amorphous InGaZnO4 cooled from the melt at 3 K/ps, Zn atom (bonded to 4 O; 3.67 Å from the defect) at interstitial H (charge -1; as H on metal; nearest metals Ga at 1.7 Å, Zn at 1.9 Å, Ga at 2.4 Å, Ga at 2.6 Å and Ga at 3.2 Å) | LAK on r2SCAN geometries (remark: such values missed their lab check; a learned potential made the glass; usually not the lowest form at this charge) | C_Q (e²qQ/h) of ⁶⁷Zn 24.9 MHz